Calculated properties

- Mg2LaYSc2Pt4 (C222, No. 21): AM05 (remark: doubtful: it includes the strain energy of another functional's geometry) ΔH_mix relative to MgLaScPt2 (I-4m2) and MgYScPt2 (I-4m2) -0.330 meV/atom